{"formula": "TaPtCuZn(1 1 0) surface", "sg": "F-43m", "case": "17.4 Å thick film", "xc": "AM05", "remark": "doubtful: it includes the strain energy of another functional's geometry", "surface formation energy [J m⁻²]": 2.45}
{"formula": "Cs3AgAuI", "sg": "C2/c", "xc": "HSE06", "remark": "doubtful", "direction-averaged hole mass m_h (harmonic mean) [m_e]": 1.121}
{"formula": "RhPtGe", "sg": "F-43m", "case": "Rh_Ge^{0}, 24-atom host supercell, chemical potentials taken from the elemental phases", "xc": "rev-vdW-DF2", "remark": "doubtful: it includes the strain energy of another functional's geometry", "formation energy E_f [eV]": 3.34}
{"formula": "Mg8Sb3AsN2", "sg": "Amm2", "xc": "r²SCAN", "average volume per atom [Å³ per atom]": 18.7}
{"formula": "FeCo4", "case": "(0001) surface slab, around 8 Å thick, {111} surface in the parent cubic setting", "xc": "LDA", "density of states within about 0.2 eV of the Fermi energy [states/eV per atom]": 1.157, "spin polarization near the Fermi level [%]": -70.98, "highest spin moment of any atom [μB]": 2.532}
{"formula": "Hf5ZrN6", "sg": "R32", "case": "neutral N interstitial, 48-atom cell, from the pure elements", "xc": "vdW-DF2", "remark": "doubtful: it includes the strain energy of another functional's geometry", "formation energy E_f [eV]": 3.75}
{"formula": "SrRh2Ga2", "sg": "Cmme", "case": "Al_Ga (4-fold site), site fraction 1/12", "xc": "HSE06", "density of states within about 0.4 eV of the Fermi energy [states/eV per atom]": 0.319}
{"formula": "Ca3AgIn2(1 1 0) surface", "sg": "P4/mmm", "case": "13.1 Å thick film", "xc": "r²SCAN", "remark": "doubtful", "density of states within about 0.2 eV of the Fermi energy [states/eV per atom]": 0.513}
{"formula": "Ta10Nb3", "sg": "P-1", "xc": "PBEsol+DMFT", "theoretical band gap E_g [eV]": 0.00}
{"formula": "Zn4STe3", "sg": "P1", "case": "neutral S vacancy, 32-atom cell, from the pure elements", "xc": "OFR2", "remark": "doubtful: it includes the strain energy of another functional's geometry", "formation energy E_f [eV]": 3.49}
{"formula": "Ga3PAs2", "sg": "Pm", "case": "P_i^{0}, 24-atom host supercell, chemical potentials taken from the elemental phases", "xc": "vdW-DF-cx", "remark": "doubtful: it includes the strain energy of another functional's geometry", "formation energy E_f [eV]": 3.54}
{"formula": "MgNbCo2", "sg": "P4/mmm", "case": "(110) surface, 6.4 Å film", "xc": "r²SCAN", "density of states within about 0.2 eV of the Fermi energy [states/eV per atom]": 0.787, "spin polarization near the Fermi level [%]": -33.34, "highest spin moment of any atom [μB]": 1.163}
{"formula": "antiperovskite Ca3TlN", "case": "V_N^{0}, 40-atom host supercell", "xc": "r²SCAN", "average displacement of first-nearest-neighbor atoms away from the defect site [Å]": 0.194, "maximum host-atom displacement Δr_max [Å]": 0.194}
{"formula": "Zr3PdNi3As4", "sg": "Pm", "case": "neutral Pd-on-Ni antisite (11-fold site), 33-atom cell", "xc": "r2SCAN+rVV10", "density of states within about 0.4 eV of the Fermi energy [states/eV per atom]": 0.336}
{"formula": "IrCu(1 1 0) surface", "sg": "P4/nmm", "case": "7.7 Å thick film", "xc": "HSE06", "remark": "doubtful: it includes the strain energy of another functional's geometry", "surface formation energy [J m⁻²]": 2.72}
{"formula": "hexagonal NbB2", "case": "Pt_Nb, site fraction 1/8", "xc": "r²SCAN", "density of states within about 0.4 eV of the Fermi energy [states/eV per atom]": 0.292}
{"formula": "CdZn6S7", "sg": "R3m", "xc": "HSE06", "theoretical maximum gap around the Fermi energy [eV]": 2.764, "theoretical energy gap between occupied and unoccupied states [eV]": 2.764}
{"formula": "Nb2Mo2AlC3", "sg": "P6_3/mmc", "xc": "SevenNet-l3i5 (machine-learned potential)", "enthalpy of formation [eV per atom]": -0.37}
{"formula": "RbCrSe2", "sg": "P-3m1", "xc": "LDA", "theoretical band gap E_g [eV]": 0.70}
{"formula": "K3H2GeNO3", "sg": "P-1", "case": "Sb_Ge, site fraction 1/4", "xc": "GGA-PBEsol", "substitution energy [eV]": 2.59}
{"formula": "HgZnSeTe(11-20) surface", "sg": "P3m1", "case": "6.4 Å thick film", "xc": "r2SCAN+D4+SOC", "remark": "doubtful: it includes the strain energy of another functional's geometry", "surface formation energy [J m⁻²]": 0.26}
{"formula": "TiV2(1 1 0) surface", "sg": "I4/mmm", "case": "10.7 Å thick film", "xc": "PET-MAD-S 1.6 (machine-learned potential)", "surface formation energy [J m⁻²]": 2.37}
{"formula": "VOF2", "sg": "Pnn2", "case": "N_O, site fraction 1/8", "xc": "optPBE-vdW", "total magnetic moment per cell [μB]": 7, "highest spin moment of any atom [μB]": 1.011}
{"formula": "Na4Au2AsSb", "sg": "Amm2", "case": "V_As^{0}, 32-atom host supercell", "xc": "r²SCAN", "theoretical maximum gap around the Fermi energy [eV]": 0.631, "theoretical energy gap between occupied and unoccupied states [eV]": 0.000}
{"formula": "CdSe", "sg": "Fm-3m", "case": "Co_Cd, site fraction 1/16", "xc": "HSE06", "theoretical maximum gap around the Fermi energy [eV]": 0.414, "theoretical energy gap between occupied and unoccupied states [eV]": 0.000, "measured": "undoped CdSe (P63mc): band gap 1.74 eV (300 K)"}
{"formula": "Y6AsPSb4", "sg": "Cmmm", "xc": "r²SCAN", "average volume per atom [Å³ per atom]": 27.9}
{"formula": "YPt2Si", "sg": "Pnma", "xc": "r²SCAN", "average volume per atom [Å³ per atom]": 17.4}
{"formula": "ZnAl2Te4", "sg": "P-42m", "case": "In_Al, site fraction 1/8", "xc": "r²SCAN", "theoretical maximum gap around the Fermi energy [eV]": 1.673, "theoretical energy gap between occupied and unoccupied states [eV]": 1.673}
{"formula": "Si3C(11-20) surface", "sg": "P-6m2", "case": "6.8 Å thick film", "xc": "r²SCAN", "theoretical minimum direct band gap [eV]": 0.548}
{"formula": "BaMo3Te3", "sg": "P63/m", "case": "(0001) surface, 11.4 Å film", "xc": "rMS-RPBEl", "remark": "doubtful: it includes the strain energy of another functional's geometry", "surface formation energy [J m⁻²]": 0.67}
{"formula": "In5AlN2As4", "sg": "P3m1", "case": "Si_As (site 1 of 4), site fraction 1/12", "xc": "r2SCAN+rVV10", "substitution energy [eV]": 1.48}
{"formula": "NaLi2MoF6", "sg": "R-3", "case": "Br_F, site fraction 1/24", "xc": "r2SCAN+D3(BJ)", "total magnetic moment per cell [μB]": 12, "highest spin moment of any atom [μB]": 1.969}